Calculated properties

1. rock-salt PbS, selenium substituting for sulfur, under the most favourable growth conditions for the dopant, Δμ_Se = 0 eV and Δμ_S = -0.01 eV relative to the elemental phases: r²SCAN+rVV10 with HSE06 band edges (remark: not checked against measurements) ΔE_f(q = 0) with the Fermi energy at the VBM 0.05 eV, ΔH_f (E_F = E_VBM + E_g/2) 0.05 eV
2. Ru vacancy in a stack of amorphous Al2O3 between Ru(0001) electrodes, electrode site coordinated to 12 Ru, 4.2 Å in from interface 1, density per area 10.5×10¹³ cm⁻²: HSE06 (remark: one site in one model; run without spin; only its sign was checked against measurements) change in electron barrier height, ΔΦ_B,n (positive = higher EWF) 0.00 eV
3. amorphous In-Ga-O with In:Ga = 1:5, O atom (bonded to 3 Ga; 3.07 Å from the defect) at an O vacancy with two H 4.0 and 5.8 Å away (charge +2; as one H on metal and a hydroxyl; the missing O was bonded to 3 Ga; the metals nearest to the vacant site are Ga at 2.1 Å, Ga at 2.2 Å, Ga at 2.6 Å, Ga at 2.8 Å and Ga at 3.0 Å): HSE06 on r²SCAN geometries (remark: such values missed their lab check; a learned potential made the glass; includes a lasting rearrangement of the glass) ¹⁷O quadrupole coupling constant (C_Q) 6.49 MHz
4. AlN, calcium substituting for aluminum next to an aluminum vacancy defect, net magnetization 0 μB (q = 0), 1 μB (q = -1): HISS mass-weighted displacement ΔQ between charge states 0 and -1 1.53 amu^½ Å, peak atomic displacement for the 0/-1 charge-state pair 0.14 Å